Simulation summary

formula & symmetry & system & functional & result & lab value \\
\hline
chalcopyrite P2SiZn & I-42d & - & HSE & theoretical band gap 2.00 eV & band gap 2.05 eV (chalcopyrite, single crystal, 298 K, approximate value) \\
Bi2In2OS5 & P1 & - & r²SCAN & formation energy -0.68 eV per atom & - \\
Ag2In2SeTe3 & C2 & - & HSE & theoretical band gap 0.96 eV & - \\
Al2S4Sr & I422 & ε_biax = +0.8% in the (110) plane & r²SCAN & lattice constant a 7.505 Å; lattice constant c 5.942 Å; density 2.678 g/cm³; mean distance to the nearest neighbour 2.393 Å; shortest distance from Sr to its first shell of neighbours 3.174 Å; longest distance from Sr to its first shell of neighbours 3.195 Å & - \\